Formula  Symmetry  Case  Method  Remark  Result
YGaF₆  Fm3̄m  neutral point defect V_Ga, periodic cell with 32 atoms  vdW-DF2  -  net spin moment of the cell 3 μB; largest spin moment on one atom 0.477 μB
CrAs₂ (chromium diarsenide)  Pnn2  neutral point defect Hᵢ, periodic cell with 36 atoms  DFT-HSE06  doubtful  net spin moment of the cell 0.491 μB; largest spin moment on one atom 2.892 μB
In₃Ga₂Al₂P₇  R3m  neutral point defect V_P (site 5 of 7), periodic cell with 42 atoms  vdW-DF2  doubtful  net spin moment of the cell 0.299 μB; largest spin moment on one atom 0.035 μB
CdNiC₂O₆  R3̄  neutral point defect V_Cd, periodic cell with 40 atoms  SOGGA  -  net spin moment of the cell 5.999 μB; largest spin moment on one atom 1.517 μB
ordered Cs₀.₅Na₀.₅PbBr₃  R3  neutral point defect V_Pb (site 2 of 2), periodic cell with 40 atoms  mTASK  doubtful: the moment doesn't fit the electron count, so bands are partly filled on this k-mesh  net spin moment of the cell 1.001 μB; largest spin moment on one atom 0.100 μB
M-yttrium orthoniobate  -  point defect Ru_Y, site fraction 1/4  PBEsol+SOC  -  net spin moment of the cell 4.959 μB; largest spin moment on one atom 3.642 μB; largest orbital moment on one atom, in size 0.044 μB
In₂TiF₆  C2/m  point defect S_F (site 1 of 2), site fraction 1/18  DFT-r2SCAN  doubtful  net spin moment of the cell 1 μB
orthorhombic beryllium silicon nitride  Pna2₁  point defect Cu_Si, site fraction 1/8  DFT (LDA)  -  net spin moment of the cell 2.999 μB; largest spin moment on one atom 0.844 μB
Ga₇P₃As₃Sb  Imm2  point defect Fe_Ga (site 7 of 7), site fraction 1/14  DFT-PBEsol  doubtful: the moment doesn't fit the electron count, so bands are partly filled on this k-mesh  net spin moment of the cell 3.566 μB; largest spin moment on one atom 2.721 μB
LaSi₂TaO₈  I4̄  neutral point defect Ta_Si (site 2 of 2), periodic cell with 24 atoms  r²SCAN+rVV10  -  net spin moment of the cell 1 μB; largest spin moment on one atom 0.230 μB
AgSe₂O₅  P1̄  neutral point defect Cuᵢ, periodic cell with 32 atoms  optB88-vdW+U  doubtful: a label or description may not fit the structure that was computed  net spin moment of the cell 0.993 μB; largest spin moment on one atom 0.691 μB
NaHf₂VF₁₁  C2/m  point defect Cl_F (site 1 of 5), site fraction 1/22  r²SCAN+D3(BJ)  -  net spin moment of the cell 6 μB; largest spin moment on one atom 2.423 μB
ordered In₀.₅Ga₀.₅AlO₃  R3m  point defect Zn_Ga, site fraction 1/4  DFT-PBEsol  -  net spin moment of the cell 1 μB; largest spin moment on one atom 0.261 μB
Ba₄PtO₆  R3̄c  point defect In_Pt, site fraction 1/4  DFT (LDA)  doubtful  net spin moment of the cell 0.070 μB; largest spin moment on one atom 0.012 μB
MgZn₅S₃Te₃  P3m1  neutral point defect V_Zn (site 4 of 5), periodic cell with 36 atoms  DFT-r2SCAN  doubtful  net spin moment of the cell 0.443 μB; largest spin moment on one atom 0.059 μB
SrN6  Fddd  neutral N vacancy (2-fold site), 56-atom cell  DFT-PBEsol  -  net spin moment of the cell 1 μB; largest spin moment on one atom 0.147 μB